HfCr2B2 in I4/mmm was studied in DFT (r2SCAN), where its formation energy per atom equals -0.51 eV atom⁻¹.
Within HSE06+D3, CuGaSi2P4 in I-42m is found to have a formation energy per atom of -0.30 eV atom⁻¹.